| crystal | symmetry | method | result |
|---|---|---|---|
| C₈H₁₀FN₃O₅ | P2₁ | r2SCAN+rVV10 | density of states effective mass for electrons 9.9 mₑ; N_c at 300 K 7.8e+20 per cm³; energy separation between the two lowest conduction bands 0.00 eV; effective hole mass 15 mₑ; DOS effective mass m*_DOS (holes) 15 mₑ; N_V (300 K) 1.5e+21 per cm³ |
| MgHf₂Pd₉ intermetallic | P4/mmm | DFT-r2SCAN | maximum ρλ over the transport axes 32.5 ×10⁻¹⁶ Ω m² |
| ZrSbSe | Immm | DFT-r2SCAN | plasma frequency 1.47 eV; RMS Fermi velocity 3.43 ×10⁵ m/s; λ × ρ_0 91.4 ×10⁻¹⁶ Ω m²; smallest intraband plasma frequency 0.77 eV; largest intraband plasma frequency 2.24 eV; resistivity–mean free path product along the best axis 42.0 ×10⁻¹⁶ Ω m² |
| NH₄(HCl)₄Cl | I4₁/a | r2SCAN+rVV10 | minimum N–H interatomic distance 1.03 Å; minimum H–Cl interatomic distance 1.35 Å |